{"formula": "Li4SnSiS6", "sg": "P1", "xc": "PBEsol+D3", "calculated VBM–CBM gap [eV]": 2.28}
{"formula": "BaMgZn2", "sg": "R3m", "case": "+2% uniaxial deformation along [0001]", "xc": "hybrid DFT (HSE06)", "calculated VBM–CBM gap [eV]": 0.00}
{"formula": "ordered MgS0.125Se0.875", "sg": "P3m1", "case": "-4.5% biaxial strain in (0001), no Poisson relaxation", "xc": "hybrid DFT (HSE06)", "calculated VBM–CBM gap [eV]": 3.96}
{"formula": "CuNiO2", "sg": "Pmmm", "case": "-1% uniaxial deformation along [010]", "xc": "hybrid DFT (HSE06)", "calculated VBM–CBM gap [eV]": 0.00, "experiment": "CuNiO2 (phase not stated): band gap = 2.4 eV (sol-gel film on p-Si)"}
{"formula": "ordered Mo0.5W0.5Si2", "sg": "P4/nmm", "case": "(001) biaxial strain, ε = +2%", "xc": "r2SCAN+rVV10", "calculated VBM–CBM gap [eV]": 0.00}
{"formula": "CCl3F3Si", "sg": "C2/m", "case": "3 GPa", "xc": "HSE06+D3", "calculated VBM–CBM gap [eV]": 7.73}
{"formula": "Pb3SnSeTe2S", "sg": "Pmm2", "xc": "GW (G₀W₀@HSE06)", "remark": "doubtful: the k-points may have missed a band edge, or a crossing of bands", "calculated VBM–CBM gap [eV]": 0.60}
{"formula": "manganese metal (Mn)", "sg": "Fm-3m", "case": "10 GPa", "xc": "hybrid DFT (HSE06)", "calculated VBM–CBM gap [eV]": 0.00, "experiment": "Mn (β, P4132) at ambient pressure: band gap = 0 eV (metallic, no gap)"}
{"formula": "Ru4NiAl5", "sg": "C2/m", "xc": "hybrid DFT (HSE06)", "calculated VBM–CBM gap [eV]": 0.00}
{"formula": "Ag5Zn2", "sg": "I4/mmm", "xc": "DFT (r2SCAN)", "calculated VBM–CBM gap [eV]": 0.00}
{"formula": "ordered Rb0.25K1.75O", "sg": "Imm2", "xc": "DFT (LDA)", "calculated VBM–CBM gap [eV]": 0.48}
{"formula": "Th3P4-type hafnium(IV) nitride", "case": "(110) biaxial strain, ε = -1.5%", "xc": "GW (G₀W₀@PBEsol)", "calculated VBM–CBM gap [eV]": 1.63, "experiment": "unstrained Hf3N4 (cubic (c-Hf3N4), I-43d): band gap = 1.8 eV"}
{"formula": "Sn2GeTe3", "sg": "C2/c", "xc": "hybrid DFT (HSE06)", "calculated VBM–CBM gap [eV]": 0.27}
{"formula": "C4H5F3O3", "sg": "P-1", "case": "at 6 GPa", "xc": "N12-SX", "calculated VBM–CBM gap [eV]": 6.72}
{"formula": "In3Ga4AlN8", "sg": "Pm", "xc": "hybrid DFT (HSE06)", "calculated VBM–CBM gap [eV]": 1.93}
{"formula": "orthorhombic silicon disulfide", "case": "+1% uniaxial deformation along [001]", "xc": "LC-ωPBE", "calculated VBM–CBM gap [eV]": 9.21}
{"formula": "CaYCo", "sg": "Cmcm", "case": "spin polarization neglected", "xc": "MS0", "calculated VBM–CBM gap [eV]": 0.00}
{"formula": "trigonal BaSi2", "sg": "P-3m1", "case": "+1.5% biaxial strain in the (11-20) plane, other dimensions held", "xc": "hybrid DFT (HSE06)", "calculated VBM–CBM gap [eV]": 0.00, "experiment": "unstrained BaSi2 (phase not stated): band gap = 1.3 eV (approximate value)"}
{"formula": "Zn2InSb2", "sg": "I4/mmm", "case": "+2.4% biaxial strain in the (110) plane, other dimensions held", "xc": "r2SCAN+SOC", "calculated VBM–CBM gap [eV]": 0.00}
{"formula": "Mg2LaInSi", "sg": "I4mm", "xc": "DFT-PBEsol", "calculated VBM–CBM gap [eV]": 0.00}
{"formula": "Re2MoTe6", "sg": "C2/m", "case": "at the lattice parameters of Ta2MoTe6", "xc": "SCAN", "calculated VBM–CBM gap [eV]": 0.00}
{"formula": "MgVI4", "sg": "C2/m", "case": "moments aligned in the same direction", "xc": "HSE06+D3(BJ)", "calculated VBM–CBM gap [eV]": 3.59}
{"formula": "In2Al5As4Sb3", "sg": "R3m", "case": "-0.75% uniaxial deformation along [0001]", "xc": "DFT-PBEsol", "calculated VBM–CBM gap [eV]": 0.00}
{"formula": "Al7P2AsSb4", "sg": "R3m", "xc": "hybrid DFT (HSE06)", "calculated VBM–CBM gap [eV]": 1.01}